First-principles data

DFT-HSE06 run on Pt7Cu (Fm-3m), Mg substituting for Cu, 1 in 4 finished: D(E) averaged from about 0.4 eV below to about 0.4 eV above E_F = 0.839 states/eV per atom
HSE12 run on AgAu₂Nb (Cm), neutral Au interstitial, supercell size: 36 atoms finished: D(E) averaged from about 0.4 eV below to about 0.4 eV above E_F = 0.362 states/eV per atom